Computed values

MgAs₄O₈ (space group P1̄)
functional: OFR2
remark: doubtful
hole conductivity effective mass (directional harmonic mean): 1.525 m0

Al₂BN₂P (space group Imm2)
functional: EV93
hole conductivity effective mass (directional harmonic mean): 0.470 m0

Ag2ZnSiS4 (space group Pmn21)
functional: r²SCAN
hole conductivity effective mass (directional harmonic mean): 1.034 m0

InGeI2Br (space group Cm)
functional: r²SCAN
hole conductivity effective mass (directional harmonic mean): 0.654 m0

LiRhSSe (space group R3m)
functional: N12
hole conductivity effective mass (directional harmonic mean): 1.548 m0

Zr₂N₂O (space group I4/mmm)
functional: r²SCAN
remark: doubtful
hole conductivity effective mass (directional harmonic mean): 0.754 m0

BaSiTeO₆ (space group P6̄c2)
functional: r²SCAN
hole conductivity effective mass (directional harmonic mean): 1.858 m0

Ba4AsBr2Cl3 (space group Imm2)
functional: r²SCAN
remark: doubtful
hole conductivity effective mass (directional harmonic mean): 0.957 m0

ScGaAl₂N₄ (space group Cm)
functional: AM05
hole conductivity effective mass (directional harmonic mean): 2.207 m0

BaYTe₂F (space group P4/mmm)
functional: PBEsol
hole conductivity effective mass (directional harmonic mean): 0.346 m0
Hill shear modulus: 26.86 GPa
Young's modulus (Voigt–Reuss–Hill average): 68.39 GPa
C11: 108.3 GPa
C12: 24.62 GPa

GeSbO₂I (space group I4mm)
functional: PBEsol
hole conductivity effective mass (directional harmonic mean): 1.130 m0

YLiO2 (space group R-3m)
functional: PBEsol
hole conductivity effective mass (directional harmonic mean): 1.316 m0
C11: 194.2 GPa
C12: 58.57 GPa
C13: 48.25 GPa
C33: 224.8 GPa

Sn₃SeS₅ (space group R3)
functional: rVV10
hole conductivity effective mass (directional harmonic mean): 0.675 m0
Hill shear modulus: 19.95 GPa
Young's modulus (Voigt–Reuss–Hill average): 50.53 GPa
C11: 110.3 GPa
C12: 32.02 GPa

GaTaO4 (space group I41md)
functional: r2SCAN+D3(BJ)
hole conductivity effective mass (directional harmonic mean): 1.891 m0

In₂ZrF₆ (space group P3̄m1)
functional: r²SCAN
remark: doubtful
hole conductivity effective mass (directional harmonic mean): 2.910 m0

PbMgSnS3 (space group Imm2)
functional: AM05
hole conductivity effective mass (directional harmonic mean): 0.318 m0

AlGa₃S₄Te₂ (space group Cm)
functional: HSE06
hole conductivity effective mass (directional harmonic mean): 1.666 m0
mixing energy relative to Ga₂S₂Te and Al₂S₂Te in the I41md structure: 0.253 meV atom⁻¹

CsKPdCl₄ (space group Pmmm)
functional: PBEsol
remark: doubtful
hole conductivity effective mass (directional harmonic mean): 3.792 m0

AgBTe2 (space group I-42d)
functional: r²SCAN
hole conductivity effective mass (directional harmonic mean): 0.236 m0
ω_max(Γ) of the simulation cell: 515.0 cm⁻¹

HgAg₂SiS₄ (space group I4̄2m)
functional: r²SCAN
remark: doubtful: two programs disagree under PBEsol
hole conductivity effective mass (directional harmonic mean): 0.935 m0

BaCdF₄ (space group Cmcm)
functional: r2SCAN+D3(BJ)
remark: doubtful
hole conductivity effective mass (directional harmonic mean): 2.444 m0

Pb₂InTaO₆ (lead indium tantalate) (space group P4/mmm)
functional: r²SCAN
remark: doubtful
hole conductivity effective mass (directional harmonic mean): 0.692 m0

NaYIn2Cl6 (space group R3)
functional: optB88-vdW
hole conductivity effective mass (directional harmonic mean): 1.206 m0

Ga2AlB2As5 (space group R3m)
functional: LDA
remark: doubtful: the gap is so narrow that the bands may be inverted
hole conductivity effective mass (directional harmonic mean): 0.162 m0